Simulation summary

PBEsol gives Si: the Si(001) surface with 1 B, 2 Cl and 2 H added, structure c315ea a ΔE vs. initial structure of 0.50 eV.